Computed values

Compound; System; Theory; Remark; Energy cost of removing a neutral bromine atom with all atomic positions fixed [eV]
(100) face of silicon, 2×1 reconstructed and covered with one hydrogen per dimer atom, after 5.1 hydrogen atoms per square nanometer are swapped for bromine; recoil ejection of Br from the surface, kick along the outward normal to the Br atom, which has 1 Br-Si bond to the surface and is outermost, 1.18 nm² cell at 0 K; HSE06 on r2SCAN geometries; the same calculation in r2SCAN missed its lab check on differences between elements' cohesive energies; 3.52